[DD-PBE0 on HSE06 geometries] diamond cubic silicon, substitutional yttrium dopant (Y_{Si}), spin-1/2 center with charge 0 and roughly C1 symmetry (remark: sensitive to the k-mesh): summed spin population Σρ(Si) = 0.95 electrons, summed spin population Σρ(Y) = 0.05 electrons